Simulation summary

r2SCAN+rVV10 predicts that In₃GaS₆ [I4₁/amd, no. 141] has a calculated band gap of 1.40 eV.
derived from HSE06, and from the study of doping limits (r2SCAN, against HSE06's band edges) predicts that Al₄Si₂C₅ [P2₁/c, no. 14] has a span between the two doping limits of 0.95 eV.
DFT-r2SCAN predicts that the (10-11) surface of Ca2ThO3 [P63/mmc] has a surface energy of 1.02 J/m2.
r2SCAN+rVV10 gives cinnabar HgTe [P3121] a net moment of 0.00 μB/atom.
RPBE predicts that the (100) Cu₃P surface [I4̄3d, no. 220] has an adsorption energy of whole O2 in RPBE of -0.89 eV.
Boltzmann equation in r2SCAN gives Nb4CoGa [P4/mcc] (temperature: 300) (remark: without scattering by electrons; metallic, and in good metals electrons carry most of the heat; the lattice part leaves out scattering by electrons, so may be too high) a mean lattice thermal conductivity at 300 K by the Boltzmann equation in r2SCAN of 16.00 W/(m K), a lattice thermal conductivity in its worst direction at 300 K by the Boltzmann equation in r2SCAN of 13.78 W/(m K) and a ratio of the best direction's lattice thermal conductivity to the worst's at 300 K by the Boltzmann equation in r2SCAN of 1.48.
DFT-r2SCAN predicts that LiTiTa₃N₅ [C2/m, no. 12] has a net moment of 0.00 μB/atom.
DFT-r2SCAN gives the (211) B2 HfOs surface a work function of 3.59 eV.
DFT-r2SCAN predicts that MoO(SO₄) [P4/n, no. 85] has an energy of formation of -1.62 eV/atom.
DFT-r2SCAN predicts that NaLa₂S₃ [P3̄m1, no. 164] has a net moment of 0.00 μB/atom.
DFT-r2SCAN predicts that inverse spinel CuFe₂O₄ [Imma, no. 74] has an energy above competing phases of 28 meV/atom.
HSEsol predicts that Cu16Zn8Si7PoTe32 [P-42m] has an energy above competing phases of 13 meV/atom.